First-principles data

single W adatom on Ru-substituted Al(111) (Ru in 1/4 of the top layer)
functional: transition-state theory on RPBE with r2SCAN+rVV10's prefactor
remark: not checked against measurements; the search for paths was incomplete; a lower route may have been missed; a lower site may have been missed; the adatom is metastable, as it's lower once it enters or rearranges the surface; a saddle lies slightly off the traced path; the adatom is partly embedded, or the surface buckles under it; probably depends on the cell's size; functionals disagree on its spin; the added element's arrangement is assumed; the prefactor is assumed, and may be tenfold off
single-path rate of place exchange between adatom and surface atom at 25 °C: 1.4e+11 s⁻¹
single-path rate of place exchange between adatom and surface atom at 100 °C: 2.9e+11 s⁻¹

lone Ir atom adsorbed on Au(111) with both in-plane lattice constants expanded by 1.5%
functional: transition-state theory on r2SCAN+rVV10
remark: not checked against measurements; functionals disagree on its spin; the prefactor is assumed, and may be tenfold off
single-path rate of place exchange between adatom and surface atom at 25 °C: 420 s⁻¹
single-path rate of place exchange between adatom and surface atom at 100 °C: 39000 s⁻¹
single-path rate of place exchange between adatom and surface atom at 250 °C: 6.8e+06 s⁻¹
single-path rate of place exchange between adatom and surface atom at 400 °C: 1.2e+08 s⁻¹

a single Au adatom on Ag(110)
functional: transition-state theory on PBEsol with r2SCAN+rVV10's prefactor
remark: the same calculation in r2SCAN+rVV10 missed its lab check on barriers; the prefactor is assumed, and may be tenfold off
single-path rate of place exchange between adatom and surface atom at 25 °C: 5.2e+06 s⁻¹
single-path rate of place exchange between adatom and surface atom at 100 °C: 6.4e+07 s⁻¹
single-path rate of place exchange between adatom and surface atom at 250 °C: 1.1e+09 s⁻¹
single-path rate of place exchange between adatom and surface atom at 400 °C: 5.6e+09 s⁻¹

Mg_1 on Pd(100)
functional: transition-state theory on r2SCAN+rVV10 with PBEsol's prefactor
remark: this method missed its lab check on barriers; the slab's magnetism may be an artefact; the prefactor is assumed, and may be tenfold off
single-path rate of place exchange between adatom and surface atom at 25 °C: 7e-07 s⁻¹
single-path rate of place exchange between adatom and surface atom at 100 °C: 0.0044 s⁻¹
single-path rate of place exchange between adatom and surface atom at 250 °C: 92 s⁻¹
single-path rate of place exchange between adatom and surface atom at 400 °C: 23000 s⁻¹

lone Ta atom adsorbed on Cu(100) with both in-plane lattice constants expanded by 3%
functional: transition-state theory on r2SCAN+rVV10
remark: not checked against measurements; the adatom is metastable, as it's lower once it enters or rearranges the surface; functionals disagree on its spin; the prefactor is assumed, and may be tenfold off
single-path rate of place exchange between adatom and surface atom at 25 °C: 2.8e+08 s⁻¹
single-path rate of place exchange between adatom and surface atom at 100 °C: 1.7e+09 s⁻¹
single-path rate of place exchange between adatom and surface atom at 250 °C: 1.4e+10 s⁻¹
single-path rate of place exchange between adatom and surface atom at 400 °C: 4.3e+10 s⁻¹

Ta_1 on Ir(100)
functional: transition-state theory on PBEsol with r2SCAN+rVV10's prefactor
remark: the same calculation in r2SCAN+rVV10 missed its lab check on barriers; the prefactor is assumed, and may be tenfold off
single-path rate of place exchange between adatom and surface atom at 25 °C: 2.2e-12 s⁻¹
single-path rate of place exchange between adatom and surface atom at 100 °C: 1.5e-07 s⁻¹
single-path rate of place exchange between adatom and surface atom at 250 °C: 0.046 s⁻¹
single-path rate of place exchange between adatom and surface atom at 400 °C: 52 s⁻¹